Calculated properties

CC(O)O adsorbed on the Mo (110) facet
functional: optB88-vdW//rev-vdW-DF2
remark: the same calculation in rev-vdW-DF2 missed its lab check
formation energy (against CH4(g), H2O(g) and H2(g)): 1.72 eV

N on O's site in amorphous In-Ga-Zn oxide (In:Ga:Zn = 5:1:3), at an O site originally bonded to Zn at 1.90 Å, Zn at 2.10 Å, In at 2.11 Å, In at 2.15 Å, Fermi level at the conduction band minimum, against ½N2 and ½O2
functional: DD-PBE0
remark: a learned potential made the glass; not checked against measurements, and a related check on crystals missed; one site in one model
formation energy (charge +1): 5.60 eV
formation energy (charge -1): 3.78 eV

an interstitial O2 molecule in amorphous Ga-Zn oxide (Ga:Zn = 1:5), at a site beside a void where it rests at charge 0 as a triplet O2 molecule, with O bonded to Zn at 2.29 Å, and O bonded to Zn at 2.44 Å, Fermi level at the conduction band minimum, against O2 gas
functional: r2SCAN
remark: a learned potential made the glass; not checked against measurements, and a related check on crystals missed; without dispersion; one site in one model
formation energy (charge 0): 0.80 eV
formation energy (charge -1): 0.21 eV

CCHCHCC adsorbed on Ru(0001)
functional: optB88-vdW//rev-vdW-DF2
remark: the same calculation in rev-vdW-DF2 missed its lab check
formation energy (against CH4(g) and H2(g)): 5.27 eV

STHs (O-O peroxide defect, q = +2) in a-In-Ga-O (In/Ga = 2/1), no more than a few Å from an O site at the VB top that originally had one Ga–O bond of 1.81 Å and In–O bonds of 2.08 and 2.14 Å, Fermi level at E$_c$, defect-free film taken as zero
functional: r2SCAN
remark: a learned potential made the glass; not checked against measurements, and a related check on crystals missed; one site in one model
formation energy (charge +2): 1.94 eV

low-density a-InGaZnO$_4$ (5.24 g/cm³) with interstitial O, at a site where it rests at charge 0 as a peroxide ion, with O bonded to Ga at 1.93 Å, In at 2.14 Å, and O bonded to In at 2.24 Å, Zn at 2.31 Å, In at 2.31 Å, Fermi level at the conduction band minimum, against ½O2
functional: r2SCAN
remark: a learned potential made the glass; not checked against measurements, and a related check on crystals missed; a single hole may be bound too weakly; one site in one model
formation energy (charge -1): 0.33 eV

CH2CHCH2 adsorbed on Ir(111) precovered with 3.7 CH3C per nm², 1.61 nm² cell
functional: r2SCAN+rVV10//rev-vdW-DF2
remark: the same calculation in rev-vdW-DF2 missed its lab check on clean surfaces
formation energy (against CH4(g) and H2(g)): 2.06 eV

NH$_2$N adsorbed on the Rh (211) facet
functional: optB88-vdW//rev-vdW-DF2
remark: the same calculation in rev-vdW-DF2 missed its lab check
formation energy (against NH3(g) and H2(g)): 0.85 eV